First-principles data

Q: What does r2SCAN give for BaAg2GeSSe3 (#1) (-1% strain applied along the [100] axis) (remark: without LO-TO splitting)?
A: The top zone-centre optical mode is 373 1/cm.

Task: estimate the PET-MAD-S 1.6+D3(BJ) (machine-learned potential) result for CsRbNa2TiTe4 (#3).
Answer: frequency of the highest optical mode at Γ in the computed cell 286.9 1/cm and E_mix (ref. Cs2Na2TiTe4 and Rb2Na2TiTe4, both C222) -0.227 meV/atom

Task: estimate the PBEsol result for CrPt2Pd (#123).
Answer: DOS within ~0.2 eV of EF 1.226 states/eV per atom, avg. Fermi velocity vF 2.869 10⁵ m/s, spin polarisation in the vicinity of the Fermi level 58.16 %, GH 104.3 GPa, VRH Young's modulus 273.5 GPa and elastic constant C11 340.9 GPa

Task: estimate the PET-OMat-S (machine-learned potential) result for CaLaCuGa (F-43m).
Answer: lowest optical phonon frequency at Γ (imaginary shown as negative) 73.68 1/cm